Relaxed structures from a DFT study of C on Si's site next to S on C's site in SiC (P63mc)

They can include metastable forms and reference structures, such as a clean host or a free molecule. Learned potentials proposed many of the starting structures, and made any amorphous part.

A periodic cell (C200SSi199, charge +1, net moment 1 μB), relaxed in DD-r2SCAN (15.1% exact exchange):
400
Lattice="15.3472 0 0 -7.6736 13.291 0 0 0 20.0951" pbc="T T T"
Si 9.207 0 0
Si 12.278 0 0
Si -1.535 2.657 0
Si 1.534 2.659 -0.002
Si 4.604 2.659 -0.002
Si 7.672 2.657 0
Si 10.742 2.657 0.001
Si -3.07 5.315 -0.001
Si 0 5.316 0.001
Si 3.069 5.317 0.002
Si 6.138 5.316 0.001
Si 9.208 5.315 -0.001
Si 1.534 7.976 0.001
Si 4.603 7.976 0.001
Si 3.069 10.634 0
C -0.001 0 1.882
C 3.069 -0.001 1.88
C 6.139 0 1.882
C 9.206 -0.001 1.887
C 12.279 -0.001 1.887
C -1.534 2.655 1.886
C 1.533 2.656 1.884
C 4.604 2.656 1.884
C 7.672 2.655 1.886
C 10.742 2.656 1.886
C 0 5.313 1.886
C 3.069 5.314 1.888
C 6.137 5.313 1.886
C 9.207 5.313 1.884
C 12.277 5.313 1.884
C -1.535 7.971 1.88
C 1.534 7.974 1.885
C 4.603 7.974 1.885
C 7.673 7.971 1.88
C 10.743 7.97 1.878
C -3.069 10.63 1.878
C 0.001 10.634 1.883
C 3.069 10.633 1.886
C 6.137 10.634 1.883
C 9.207 10.63 1.878
Si 0.001 1.77 2.514
Si 3.069 1.774 2.505
Si 6.137 1.77 2.514
Si 9.207 1.771 2.514
Si 12.278 1.771 2.514
Si -1.534 4.427 2.512
Si 1.535 4.427 2.515
Si 4.603 4.427 2.515
Si 7.672 4.427 2.512
Si 10.742 4.427 2.512
Si -3.069 7.085 2.507
Si 0.001 7.085 2.51
Si 3.069 7.087 2.512
Si 6.137 7.085 2.51
Si 9.207 7.085 2.507
Si -4.605 9.741 2.498
Si -1.53 9.742 2.5
Si 1.535 9.746 2.511
Si 4.603 9.746 2.511
Si 7.668 9.742 2.5
Si -6.142 12.404 2.501
Si -3.068 12.404 2.501
Si -0.003 12.406 2.515
Si 3.069 12.405 2.514
Si 6.141 12.406 2.515
C 0.003 1.768 4.41
C 3.069 1.774 4.397
C 6.134 1.768 4.41
C 9.206 1.77 4.406
C 12.279 1.77 4.406
C -1.533 4.426 4.404
C 1.536 4.423 4.409
C 4.602 4.423 4.409
C 7.671 4.426 4.404
C 10.742 4.426 4.403
C -3.069 7.083 4.401
C 0.003 7.082 4.401
C 3.069 7.086 4.403
C 6.135 7.082 4.401
C 9.207 7.083 4.401
C -4.605 9.738 4.391
C -1.525 9.736 4.389
C 1.535 9.745 4.403
C 4.603 9.745 4.403
C 7.663 9.736 4.389
C -6.14 12.399 4.395
C -3.069 12.399 4.395
C -0.007 12.405 4.413
C 3.069 12.405 4.408
C 6.145 12.405 4.413
Si 0.009 0.001 5.035
Si 3.069 0.007 4.987
Si 6.129 0.001 5.035
Si 9.206 0 5.027
Si 12.279 0 5.027
Si -1.533 2.655 5.026
Si 1.536 2.652 5.034
Si 4.602 2.652 5.034
Si 7.671 2.655 5.026
Si 10.743 2.655 5.024
Si 0.002 5.31 5.023
Si 3.069 5.314 5.025
Si 6.136 5.31 5.023
Si 9.207 5.309 5.021
Si 12.278 5.309 5.021
Si -1.53 7.964 5.016
Si 1.535 7.972 5.021
Si 4.602 7.972 5.021
Si 7.668 7.964 5.016
Si 10.742 7.965 5.015
Si -3.055 10.617 4.981
Si 0.002 10.63 5.02
Si 3.069 10.632 5.022
Si 6.136 10.63 5.02
Si 9.193 10.617 4.981
C 0.025 0.001 6.941
C 6.113 0.001 6.941
C 9.201 0 6.915
C 12.284 0 6.915
C 1.545 2.643 6.928
C 4.593 2.643 6.928
C -1.529 2.653 6.911
C 7.667 2.653 6.911
C 10.743 2.653 6.909
C 0.006 5.307 6.909
C 3.069 5.317 6.909
C 6.132 5.307 6.909
C 9.206 5.308 6.908
C 12.279 5.308 6.908
C -1.529 7.963 6.903
C 1.535 7.973 6.907
C 4.602 7.973 6.907
C 7.667 7.963 6.903
C 10.742 7.963 6.908
C -3.051 10.608 6.873
C -0.002 10.628 6.907
C 3.069 10.632 6.908
C 6.14 10.628 6.907
C 9.188 10.608 6.873
C -4.605 13.28 6.873
Si -4.605 11.49 7.301
Si 7.66 0.885 7.544
Si 10.743 0.884 7.539
Si 13.825 0.885 7.544
Si 0.006 3.536 7.542
Si 6.131 3.536 7.542
Si 9.205 3.535 7.537
Si 12.28 3.535 7.537
Si 3.069 3.553 7.548
Si -1.53 6.188 7.533
Si 1.536 6.201 7.538
Si 4.602 6.201 7.538
Si 7.667 6.188 7.533
Si 10.742 6.186 7.534
Si -3.063 8.835 7.522
Si 9.2 8.835 7.522
Si 0.003 8.854 7.534
Si 3.069 8.86 7.536
Si 6.135 8.854 7.534
Si -1.53 11.513 7.531
Si 1.535 11.518 7.535
Si 4.603 11.518 7.535
Si 7.668 11.513 7.531
Si 1.58 0.876 7.583
Si 4.558 0.876 7.583
C 7.623 0.88 9.432
C 10.742 0.881 9.429
C 13.862 0.88 9.432
C 0.009 3.537 9.431
C 6.129 3.537 9.431
C 9.203 3.53 9.428
C 12.282 3.53 9.428
C 3.069 3.576 9.436
C -1.526 6.177 9.425
C 1.534 6.208 9.429
C 4.604 6.208 9.429
C 7.664 6.177 9.425
C 10.742 6.183 9.425
C -3.048 8.802 9.42
C 9.186 8.802 9.42
C 0.002 8.856 9.427
C 3.069 8.864 9.427
C 6.136 8.856 9.427
S -4.605 11.546 9.437
C -1.521 11.506 9.428
C 1.538 11.521 9.426
C 4.6 11.521 9.426
C 7.659 11.506 9.428
C 1.71 0.882 9.532
C 4.428 0.882 9.532
Si 9.191 0.001 10.05
Si 12.294 0.001 10.05
Si 9.204 5.3 10.049
Si 12.281 5.3 10.049
Si 3.069 10.635 10.05
Si 0.069 0.001 10.069
Si 6.069 0.001 10.069
Si -1.523 2.655 10.052
Si 1.555 2.688 10.074
Si 4.583 2.688 10.074
Si 7.661 2.655 10.052
Si 10.742 2.652 10.05
Si 0.009 5.308 10.052
Si 3.069 5.335 10.055
Si 6.128 5.308 10.052
Si -1.508 7.931 10.051
Si 7.646 7.931 10.051
Si 10.742 7.942 10.052
Si 1.539 7.975 10.051
Si 4.599 7.975 10.051
Si -2.889 10.491 10.113
Si 9.026 10.491 10.113
Si 0.027 10.627 10.052
Si 6.111 10.627 10.052
C 3.069 0.562 10.254
C 3.069 0.098 11.762
C 0 0.008 11.934
C 6.138 0.008 11.934
C 9.204 0.003 11.931
C 12.281 0.003 11.931
C -1.534 2.661 11.934
C 1.529 2.688 11.948
C 4.608 2.688 11.948
C 7.672 2.661 11.934
C 10.742 2.658 11.933
C -3.069 5.314 11.932
C -0.001 5.323 11.935
C 3.069 5.331 11.939
C 6.139 5.323 11.935
C 9.207 5.314 11.932
C -1.532 7.973 11.934
C 1.534 7.981 11.935
C 4.603 7.981 11.935
C 7.67 7.973 11.934
C 10.742 7.968 11.929
C -3.06 10.624 11.942
C 0.002 10.635 11.933
C 3.069 10.637 11.932
C 6.136 10.635 11.933
C 9.198 10.624 11.942
Si -6.122 12.44 12.501
Si -3.087 12.44 12.501
Si 0.002 1.787 12.565
Si 3.069 1.817 12.559
Si 6.136 1.787 12.565
Si 9.206 1.775 12.563
Si 12.278 1.775 12.563
Si -1.533 4.433 12.564
Si 7.671 4.433 12.564
Si 10.742 4.428 12.563
Si 1.533 4.45 12.574
Si 4.605 4.45 12.574
Si -3.066 7.082 12.564
Si 0.004 7.09 12.567
Si 3.069 7.098 12.568
Si 6.134 7.09 12.567
Si 9.204 7.082 12.564
Si -4.605 9.732 12.561
Si -1.516 9.739 12.583
Si 7.654 9.739 12.583
Si 1.538 9.75 12.566
Si 4.599 9.75 12.566
Si -0.001 12.408 12.562
Si 3.069 12.41 12.56
Si 6.139 12.408 12.562
C 0.001 1.779 14.45
C 3.069 1.784 14.447
C 6.137 1.779 14.45
C -4.605 9.747 14.44
C -6.121 12.419 14.406
C -3.089 12.419 14.406
C -0.004 12.409 14.448
C 3.069 12.409 14.449
C 6.142 12.409 14.448
C 9.207 1.775 14.451
C 12.278 1.775 14.451
C -1.534 4.434 14.452
C 1.534 4.442 14.459
C 4.603 4.442 14.459
C 7.672 4.434 14.452
C 10.742 4.432 14.451
C -3.069 7.09 14.45
C 0 7.094 14.454
C 3.069 7.097 14.456
C 6.138 7.094 14.454
C 9.207 7.09 14.45
C -1.534 9.75 14.457
C 1.534 9.752 14.453
C 4.603 9.752 14.453
C 7.671 9.75 14.457
Si 0.007 0.006 15.056
Si 3.069 0.014 15.061
Si 6.131 0.006 15.056
Si 9.207 0.004 15.072
Si 12.278 0.004 15.072
Si -1.535 2.662 15.074
Si 1.534 2.668 15.074
Si 4.604 2.668 15.074
Si 7.673 2.662 15.073
Si 10.742 2.66 15.073
Si -3.07 5.317 15.074
Si -0.001 5.322 15.078
Si 3.069 5.326 15.08
Si 6.139 5.322 15.078
Si 9.208 5.317 15.074
Si -4.605 7.974 15.071
Si -1.535 7.976 15.077
Si 1.534 7.98 15.077
Si 4.603 7.98 15.077
Si 7.673 7.976 15.077
Si -6.135 10.644 15.056
Si -3.075 10.644 15.056
Si 0.002 10.639 15.076
Si 3.069 10.638 15.075
Si 6.136 10.639 15.076
C 0.005 0.001 16.943
C 3.069 0.005 16.945
C 6.133 0.001 16.943
C -6.138 10.641 16.942
C -3.071 10.641 16.942
C 9.207 0.002 16.954
C 12.278 0.002 16.954
C -1.535 2.66 16.956
C 1.534 2.663 16.956
C 4.603 2.663 16.956
C 7.672 2.66 16.956
C 10.742 2.66 16.956
C -3.07 5.318 16.956
C -0.001 5.32 16.959
C 3.069 5.321 16.961
C 6.139 5.32 16.959
C 9.208 5.318 16.956
C -4.605 7.978 16.952
C -1.536 7.977 16.957
C 1.534 7.978 16.959
C 4.604 7.978 16.959
C 7.673 7.977 16.957
C 0 10.636 16.956
C 3.069 10.636 16.957
C 6.138 10.636 16.956
Si 1.535 0.89 17.579
Si 4.603 0.89 17.579
Si 7.671 0.887 17.579
Si 10.742 0.888 17.585
Si 13.814 0.887 17.579
Si -0.001 3.547 17.586
Si 3.069 3.548 17.586
Si 6.139 3.547 17.585
Si 9.208 3.545 17.585
Si 12.277 3.545 17.585
Si -1.536 6.204 17.586
Si 1.534 6.206 17.588
Si 4.604 6.206 17.588
Si 7.674 6.204 17.586
Si 10.742 6.204 17.583
Si -3.07 8.866 17.577
Si 0 8.864 17.586
Si 3.069 8.864 17.587
Si 6.138 8.864 17.586
Si 9.208 8.866 17.577
Si -4.605 11.525 17.575
Si -1.536 11.523 17.578
Si 1.535 11.522 17.585
Si 4.603 11.522 17.585
Si 7.674 11.523 17.578
C 1.534 0.887 19.47
C 4.603 0.887 19.47
C 7.672 0.886 19.471
C 10.742 0.886 19.475
C 13.813 0.886 19.471
C -0.001 3.545 19.475
C 3.069 3.545 19.476
C 6.139 3.545 19.475
C 9.208 3.543 19.475
C 12.277 3.543 19.475
C -1.536 6.202 19.475
C 1.534 6.204 19.478
C 4.604 6.204 19.477
C 7.673 6.202 19.475
C 10.742 6.202 19.473
C -3.07 8.863 19.468
C -0.001 8.862 19.475
C 3.069 8.862 19.476
C 6.138 8.862 19.475
C 9.208 8.863 19.468
C -4.605 11.52 19.467
C -1.536 11.52 19.469
C 1.535 11.52 19.474
C 4.603 11.52 19.474
C 7.674 11.52 19.469
Si 0 0.001 20.091
Si 3.069 0.001 20.089
Si 6.138 0.001 20.091
Si -4.605 7.974 20.088
Si -1.535 7.974 20.091
Si 7.673 7.974 20.091
Si -6.14 10.634 20.087
Si -3.07 10.634 20.087
Si 0 10.635 20.092
Si 6.138 10.635 20.092

A periodic cell (C200SSi199), relaxed in DD-r2SCAN (15.1% exact exchange):
400
Lattice="15.3472 0 0 -7.6736 13.291 0 0 0 20.0951" pbc="T T T"
Si 9.207 0.001 0
Si 12.278 0.001 0
Si -1.534 2.658 0
Si 7.672 2.658 0
Si 10.743 2.658 0.001
Si -3.07 5.315 0
Si 0 5.316 0.001
Si 3.069 5.316 0.002
Si 6.138 5.316 0.001
Si 9.208 5.315 -0.001
Si 1.534 7.975 0
Si 4.604 7.975 0
Si 3.069 10.634 0
C -0.001 0 1.882
C 3.069 -0.001 1.88
C 6.139 0 1.882
C 9.207 -0.001 1.887
C 12.278 -0.001 1.887
C -1.534 2.655 1.886
C 1.533 2.657 1.883
C 4.604 2.657 1.883
C 7.672 2.656 1.886
C 10.743 2.656 1.886
C 0 5.314 1.886
C 3.069 5.314 1.887
C 6.138 5.314 1.886
C 9.208 5.313 1.884
C 12.277 5.313 1.884
C -1.535 7.971 1.88
C 1.534 7.974 1.884
C 4.604 7.974 1.884
C 7.673 7.971 1.88
C 10.743 7.971 1.879
C -3.069 10.631 1.878
C 0 10.634 1.882
C 3.069 10.633 1.885
C 6.137 10.634 1.882
C 9.207 10.631 1.878
Si 0.001 1.77 2.516
Si 3.069 1.774 2.508
Si 6.137 1.77 2.516
Si 9.207 1.771 2.515
Si 12.278 1.771 2.515
Si -1.534 4.427 2.514
Si 1.535 4.427 2.516
Si 4.603 4.427 2.516
Si 7.672 4.427 2.514
Si 10.743 4.427 2.513
Si -3.069 7.085 2.509
Si 0.001 7.085 2.511
Si 3.069 7.087 2.512
Si 6.137 7.085 2.511
Si 9.207 7.085 2.509
Si -4.605 9.742 2.5
Si -1.531 9.742 2.502
Si 1.535 9.746 2.512
Si 4.603 9.746 2.512
Si 7.669 9.742 2.502
Si -6.141 12.404 2.504
Si -3.068 12.404 2.504
Si -0.003 12.406 2.515
Si 3.069 12.405 2.515
Si 6.141 12.406 2.515
C 0.003 1.768 4.409
C 3.069 1.774 4.396
C 6.135 1.768 4.409
C 9.206 1.77 4.406
C 12.279 1.77 4.406
C -1.533 4.426 4.404
C 1.536 4.423 4.407
C 4.602 4.423 4.407
C 7.671 4.426 4.404
C 10.743 4.426 4.404
C -3.069 7.083 4.401
C 0.003 7.082 4.402
C 3.069 7.087 4.401
C 6.135 7.082 4.402
C 9.207 7.083 4.401
C -4.605 9.739 4.392
C -1.526 9.737 4.391
C 1.535 9.745 4.402
C 4.603 9.745 4.402
C 7.664 9.737 4.391
C -6.14 12.4 4.395
C -3.069 12.4 4.395
C -0.006 12.405 4.411
C 3.069 12.405 4.407
C 6.144 12.405 4.411
Si 0.008 0.001 5.037
Si 3.069 0.009 4.995
Si 6.13 0.001 5.037
Si 9.205 0 5.029
Si 12.28 0 5.029
Si -1.532 2.655 5.03
Si 1.537 2.652 5.039
Si 4.601 2.652 5.039
Si 7.67 2.655 5.03
Si 10.743 2.654 5.027
Si 0.003 5.309 5.027
Si 3.069 5.314 5.025
Si 6.135 5.309 5.027
Si 9.206 5.309 5.024
Si 12.279 5.309 5.024
Si -1.53 7.965 5.018
Si 1.536 7.972 5.023
Si 4.602 7.972 5.023
Si 7.668 7.965 5.018
Si 10.743 7.965 5.017
Si -3.057 10.619 4.988
Si 0.002 10.63 5.022
Si 3.069 10.632 5.024
Si 6.136 10.63 5.022
Si 9.195 10.619 4.988
C 0.022 -0.001 6.935
C 6.116 -0.001 6.935
C 9.201 -0.001 6.914
C 12.284 -0.001 6.914
C 1.545 2.642 6.926
C 4.593 2.642 6.926
C -1.527 2.653 6.913
C 7.665 2.653 6.913
C 10.743 2.654 6.91
C 0.006 5.307 6.91
C 3.069 5.319 6.903
C 6.132 5.307 6.91
C 9.205 5.308 6.908
C 12.28 5.308 6.908
C -1.53 7.963 6.904
C 1.535 7.973 6.907
C 4.602 7.973 6.907
C 7.667 7.963 6.904
C 10.743 7.963 6.908
C -3.053 10.61 6.878
C -0.002 10.628 6.907
C 3.069 10.632 6.908
C 6.139 10.628 6.907
C 9.191 10.61 6.878
C -4.605 13.282 6.875
Si -4.605 11.497 7.323
Si 7.659 0.884 7.546
Si 10.743 0.883 7.54
Si 13.826 0.884 7.546
Si 9.203 3.534 7.54
Si 12.282 3.534 7.54
Si -1.528 6.187 7.537
Si 1.537 6.2 7.539
Si 4.601 6.2 7.539
Si 7.666 6.187 7.537
Si 10.743 6.185 7.536
Si -3.064 8.837 7.525
Si 9.201 8.837 7.525
Si 0.003 8.854 7.536
Si 3.069 8.859 7.537
Si 6.135 8.854 7.536
Si -1.531 11.514 7.535
Si 1.534 11.518 7.536
Si 4.604 11.518 7.536
Si 7.668 11.514 7.535
Si 1.577 0.874 7.596
Si 4.561 0.874 7.596
Si 0.012 3.534 7.557
Si 6.126 3.534 7.557
Si 3.069 3.553 7.55
C 7.625 0.878 9.431
C 10.743 0.88 9.429
C 13.86 0.878 9.431
C 0.021 3.537 9.439
C 6.116 3.537 9.439
C 9.201 3.529 9.429
C 12.284 3.529 9.429
C 3.069 3.588 9.424
C -1.526 6.179 9.426
C 1.534 6.21 9.429
C 4.604 6.21 9.429
C 7.664 6.179 9.426
C 10.743 6.182 9.426
C -3.052 8.805 9.42
C 9.19 8.805 9.42
C 0.002 8.855 9.428
C 3.069 8.864 9.428
C 6.135 8.855 9.428
C -1.519 11.502 9.43
C 1.537 11.52 9.426
C 4.6 11.52 9.426
C 7.657 11.502 9.43
C 1.682 0.877 9.516
C 4.456 0.877 9.516
S -4.605 11.594 9.462
Si 9.189 0.003 10.049
Si 12.297 0.003 10.049
Si 10.743 2.652 10.05
Si 9.202 5.299 10.049
Si 12.283 5.299 10.049
Si 3.069 10.635 10.05
Si 0.078 0.004 10.063
Si 6.06 0.004 10.063
Si 1.602 2.646 10.092
Si 4.536 2.646 10.092
Si -1.51 2.657 10.051
Si 7.648 2.657 10.051
Si 0.012 5.299 10.051
Si 3.069 5.33 10.052
Si 6.126 5.299 10.051
Si -1.51 7.933 10.051
Si 7.648 7.933 10.051
Si 10.742 7.943 10.052
Si 1.538 7.973 10.051
Si 4.6 7.973 10.051
Si -2.899 10.5 10.111
Si 9.037 10.5 10.111
Si 0.023 10.627 10.052
Si 6.114 10.627 10.052
C 3.069 0.796 10.341
C 3.069 0.076 11.786
C 0.004 0.006 11.932
C 6.134 0.006 11.932
C 9.203 0.001 11.931
C 12.282 0.001 11.931
C -1.536 2.659 11.934
C 7.673 2.659 11.934
C 10.742 2.656 11.933
C -3.069 5.313 11.932
C -0.001 5.325 11.937
C 3.069 5.329 11.939
C 6.139 5.325 11.936
C 9.207 5.313 11.932
C -1.531 7.971 11.935
C 1.535 7.981 11.936
C 4.603 7.981 11.936
C 7.669 7.971 11.935
C 10.742 7.966 11.929
C -3.057 10.618 11.942
C 0.003 10.633 11.934
C 3.069 10.637 11.933
C 6.135 10.633 11.934
C 9.194 10.618 11.942
C 1.514 2.695 11.96
C 4.624 2.695 11.96
Si 3.069 1.802 12.49
Si -6.11 12.439 12.499
Si -3.1 12.439 12.499
Si 0.005 1.787 12.564
Si 6.133 1.787 12.564
Si 9.205 1.775 12.56
Si 12.28 1.775 12.56
Si -1.53 4.43 12.562
Si 1.531 4.445 12.573
Si 4.607 4.445 12.573
Si 7.668 4.43 12.562
Si 10.742 4.427 12.561
Si -3.066 7.081 12.562
Si 0.004 7.088 12.565
Si 3.069 7.094 12.566
Si 6.134 7.088 12.565
Si 9.204 7.081 12.562
Si -4.605 9.734 12.558
Si -1.518 9.738 12.579
Si 1.538 9.75 12.565
Si 4.6 9.75 12.565
Si 7.655 9.738 12.579
Si -0.007 12.409 12.558
Si 3.069 12.41 12.558
Si 6.145 12.409 12.558
C 3.069 1.79 14.432
C -4.605 9.746 14.44
C -6.122 12.418 14.409
C -3.088 12.418 14.409
C -0.004 12.408 14.448
C 3.069 12.409 14.449
C 6.142 12.408 14.448
C 0 1.778 14.452
C 6.138 1.777 14.452
C 9.207 1.775 14.45
C 12.278 1.775 14.45
C -1.534 4.433 14.453
C 1.534 4.444 14.461
C 4.603 4.444 14.461
C 7.672 4.433 14.453
C 10.742 4.432 14.451
C -3.069 7.09 14.45
C -0.001 7.094 14.455
C 3.069 7.097 14.456
C 6.138 7.094 14.454
C 9.207 7.09 14.45
C -1.534 9.75 14.457
C 7.672 9.75 14.457
C 1.534 9.752 14.453
C 4.603 9.752 14.453
Si 3.069 0.025 15.049
Si 0.009 0.005 15.054
Si 6.129 0.005 15.054
Si 9.206 0.003 15.069
Si 12.279 0.003 15.069
Si -1.533 2.66 15.071
Si 1.543 2.664 15.063
Si 4.595 2.664 15.063
Si 7.671 2.66 15.071
Si 10.742 2.659 15.071
Si -3.069 5.316 15.072
Si 0.001 5.321 15.076
Si 3.069 5.324 15.078
Si 6.137 5.321 15.076
Si 9.207 5.316 15.072
Si -4.605 7.975 15.069
Si -1.535 7.976 15.075
Si 1.535 7.979 15.075
Si 4.603 7.979 15.075
Si 7.673 7.976 15.075
Si -6.134 10.647 15.054
Si -3.075 10.647 15.054
Si 0.001 10.639 15.074
Si 3.069 10.638 15.073
Si 6.137 10.639 15.074
C 0.004 0.001 16.944
C 3.069 0.006 16.942
C 6.134 0.001 16.944
C -6.138 10.64 16.942
C -3.071 10.64 16.942
C 9.207 0.002 16.954
C 12.278 0.002 16.954
C -1.535 2.66 16.956
C 1.534 2.663 16.954
C 4.604 2.663 16.954
C 7.673 2.66 16.956
C 10.742 2.66 16.956
C -3.07 5.318 16.956
C -0.002 5.32 16.96
C 3.069 5.322 16.962
C 6.14 5.32 16.96
C 9.208 5.318 16.956
C -4.605 7.978 16.952
C -1.536 7.977 16.957
C 1.534 7.978 16.959
C 4.604 7.978 16.959
C 7.674 7.977 16.957
C 0 10.636 16.956
C 3.069 10.636 16.957
C 6.138 10.636 16.956
Si 1.536 0.891 17.576
Si 4.602 0.891 17.576
Si 7.67 0.887 17.578
Si 10.742 0.887 17.583
Si 13.815 0.887 17.578
Si 0.001 3.546 17.583
Si 3.069 3.547 17.583
Si 6.137 3.546 17.583
Si 9.207 3.545 17.584
Si 12.278 3.545 17.584
Si -1.536 6.204 17.585
Si 1.534 6.205 17.587
Si 4.604 6.205 17.587
Si 7.674 6.204 17.585
Si 10.742 6.204 17.582
Si -3.071 8.866 17.577
Si -0.001 8.864 17.584
Si 3.069 8.864 17.586
Si 6.138 8.864 17.584
Si 9.208 8.866 17.577
Si -4.605 11.527 17.572
Si -1.537 11.523 17.577
Si 1.534 11.522 17.584
Si 4.604 11.522 17.584
Si 7.675 11.523 17.577
C 1.534 0.887 19.469
C 4.604 0.887 19.469
C 7.672 0.886 19.471
C 10.742 0.886 19.475
C 13.813 0.886 19.471
C -0.001 3.545 19.474
C 3.069 3.545 19.475
C 6.139 3.545 19.474
C 9.208 3.544 19.475
C 12.277 3.544 19.475
C -1.536 6.202 19.475
C 1.534 6.204 19.477
C 4.604 6.204 19.477
C 7.674 6.202 19.475
C 10.743 6.202 19.473
C -3.07 8.863 19.468
C -0.001 8.862 19.474
C 3.069 8.862 19.476
C 6.139 8.862 19.474
C 9.208 8.863 19.468
C -4.605 11.521 19.466
C -1.536 11.52 19.469
C 1.534 11.52 19.474
C 4.603 11.52 19.474
C 7.674 11.52 19.469
Si 0 0.001 20.091
Si 3.069 0.002 20.088
Si 6.138 0.001 20.091
Si 1.534 2.659 20.093
Si 4.604 2.659 20.093
Si -4.605 7.975 20.088
Si -1.536 7.974 20.091
Si 7.674 7.974 20.091
Si -6.139 10.634 20.087
Si -3.07 10.634 20.087
Si -0.001 10.635 20.092
Si 6.139 10.635 20.092
